First-principles data

With r²SCAN0, we obtain for Zr₈Pd₅Pt₃Sn₂Ge₂Si₄ (Cm) a calculated band gap of 1.7 eV.
Calculations on the (001) surface of AuSn3Sb (P21/c) (12.0 Å film) with HSE06 yield a calculated band gap of 0.0 eV.
With PBEsol, we obtain for a Fe₄Al₃(1 0 1) slab (I4/mmm) (8.7 Å film) a calculated band gap of 0.0 eV.
With HSE06, we obtain for a GaAlSSe₂(0 1 0) slab (Cc) (11.5 Å film) a calculated band gap of 3.1 eV.
Calculations on a Mg₂Pd₂In₃(1 0 0) slab (C2/m) (9.1 Å film) with SCAN+rVV10 yield a calculated band gap of 0.0 eV.
With r2SCAN, we obtain for the (010) surface of AgSn2As3 (Cc) (6.4 Å film) a calculated band gap of 0.0 eV.
Calculations on ordered Hf₀.₂₅Zr₀.₇₅O₂ (C222) with r2SCAN yield a calculated band gap of 4.6 eV.
With HSE06, we obtain for an IrPd₃As₈(0001) slab (R-3) (10.4 Å film) a calculated band gap of 0.0 eV.
Calculations on the (100) surface of CsMgBi (P4/nmm) (5.0 Å film) with HSE12s yield a calculated band gap of 1.3 eV.
Calculations on a Mg₃Y₂Cu(10-10) slab (P6₃/mmc) (10.2 Å film) with HSE06 yield a calculated band gap of 0.0 eV.
With rVV10, we obtain for CoCl₃ (cobaltic chloride) (P-31m) a calculated band gap of 0.9 eV.
Calculations on Ca4Ag3AuPb8 (I-42m) with HSE06 yield a calculated band gap of 0.0 eV.